Calculations on a surface Si atom (bonded to 3 Si, and to Si of the adsorbate; 1.9 Å below the adsorbate-free surface's top heavy atom) beside reacted SiF2 (turned into ClF2Si (with Cl from the slab, on Si)) on Cl-terminated Si(100)-(2×1) (one Cl per dimer atom) (at a coverage of 0.85/nm²) with r²SCAN on r²SCAN+rVV10 geometries (remark: other products may be lower) yield a Bader charge of Si (ground state) of 0.15 e and a Bader charge of Si (with the core hole, counting its charge) of -1.48 e.